[HSE06] BaAs2S4 [Cc, no. 9]: theoretical min. direct gap = 2.89 eV, theoretical fundamental gap including spin–orbit effects = 2.80 eV
[r2SCAN+rVV10] Cs3H2I3 [P-1, no. 2]: shortest H–H bond length = 0.75 angstrom, shortest H–I bond length = 2.85 angstrom, shortest Cs–H bond length = 2.94 angstrom, shortest Cs–I bond length = 3.81 angstrom